Computed values

At the r2SCAN+rVV10 level, NdHf3S6 [I41/amd] (anion: S) shows a hydrolysis reaction energy ΔE for H₂S generation of -1.73 eV per H₂O.